As3SbSe2Te4 [Pm, #6] was studied in rev-vdW-DF2, where its median ħω of optical transitions equals 1.563 eV. Pd2Se3 [Cmcm, #63] was studied in r2SCAN+rVV10, where its median ħω of optical transitions equals 2.581 eV. Al2As3In [Cm, #8] (ordered, space group Imm2) was studied in HSE06, where its median ħω of optical transitions equals 5.017 eV and its ΔE relative to the Cc configuration equals 1.298 meV/atom. RbBaP [F-43m] was studied in r2SCAN, where its median ħω of optical transitions equals 3.712 eV.